Simulation summary

* a-InGaO (In:Ga = 1:2), Ga atom (bonded to 6 O at 1.87 to 2.13 Å), no defects, quench #2: LAK on r2SCAN geometries (remark: such values missed their lab check; a learned potential made the glass) ⁷¹Ga quadrupole coupling C_Q (eQV_zz/h) -25.1 MHz